Calculated properties

YMgZn2Ga2 (P-3m1, No. 164) by r²SCAN -> field gradient Vzz (Y) 0.58 ×10²¹ V/m², field gradient's asymmetry (Y) 0.00, field gradient Vzz (Mg) -0.41 ×10²¹ V/m², field gradient's asymmetry (Mg) 0.00, quadrupole coupling size (Mg) 1.97 MHz, highest NQR line (Mg) 0.590 MHz
Y8CoIn3 (P63mc) by r²SCAN -> field gradient Vzz (Co) 1.18 ×10²¹ V/m², field gradient's asymmetry (Co) 0.00, quadrupole coupling size (Co) 12.0 MHz, highest NQR line (Co) 2.57 MHz, field gradient Vzz (In) 5.29 ×10²¹ V/m², field gradient's asymmetry (In) 0.78
CsRb4KSb2 (P-6m2, No. 187) by r²SCAN+rVV10 -> field gradient Vzz (Cs) 16.8 ×10²¹ V/m², field gradient's asymmetry (Cs) 0.00, quadrupole coupling size (Cs) 1.39 MHz, highest NQR line (Cs) 0.299 MHz, field gradient Vzz (K) 3.43 ×10²¹ V/m², field gradient's asymmetry (K) 0.00
KBPO4F (Cc, No. 9) by r²SCAN -> field gradient Vzz (K) 0.73 ×10²¹ V/m², field gradient's asymmetry (K) 0.19, quadrupole coupling size (K) 1.06 MHz, highest NQR line (K) 0.535 MHz, field gradient Vzz (B) 0.29 ×10²¹ V/m², field gradient's asymmetry (B) 0.06
Pd2AuBi (P4/mmm, No. 123) by r²SCAN -> field gradient Vzz (Pd) -0.85 ×10²¹ V/m², field gradient's asymmetry (Pd) 0.00, quadrupole coupling size (Pd) 13.6 MHz, highest NQR line (Pd) 4.09 MHz, field gradient Vzz (Bi) 8.92 ×10²¹ V/m², field gradient's asymmetry (Bi) 0.00
Y3Mg3Rh2Au (P-62m, No. 189) by r²SCAN -> field gradient Vzz (Rh) 6.44 ×10²¹ V/m², field gradient's asymmetry (Rh) 0.00
W2Rh (I4/mmm, No. 139) by r²SCAN -> field gradient Vzz (W) -4.23 ×10²¹ V/m², field gradient's asymmetry (W) 0.00, field gradient Vzz (Rh) -3.22 ×10²¹ V/m², field gradient's asymmetry (Rh) 0.00
La2Y3Sn2 (C2/m, No. 12) by r²SCAN -> field gradient Vzz (La) 5.94 ×10²¹ V/m², field gradient's asymmetry (La) 0.32, quadrupole coupling size (La) 29.6 MHz, highest NQR line (La) 6.27 MHz, field gradient Vzz (Sn) 6.45 ×10²¹ V/m², field gradient's asymmetry (Sn) 0.83